Task: estimate the r²SCAN+rVV10 result for a wurtzite-phase Al0.67Sc0.33N (0001) layer between two grounded Ti-terminated TiN (111) contacts (8 cation planes thick, ordered alloy with zigzag chains of the rarer cation, rock-salt TiN strained to fit the film, abrupt single-domain model, polarized from bottom to top, with one added N atom in the layer of cation plane 7 from the bottom, one per 55 Å², neutral cell, planes counted from the interface that the polarization points away from) (remark: not checked against measurements; the electrode is strained by up to 5.6%; the defect may be spread over several sites).
Answer: defect-induced band shift relative to the Fermi level in cation plane 1 -0.05 eV, defect-induced band shift relative to the Fermi level in cation plane 2 -0.18 eV, defect-induced band shift relative to the Fermi level in cation plane 3 -0.32 eV, defect-induced band shift relative to the Fermi level in cation plane 4 -0.48 eV, defect-induced band shift relative to the Fermi level in cation plane 5 -0.66 eV and defect-induced band shift relative to the Fermi level in cation plane 6 -0.78 eV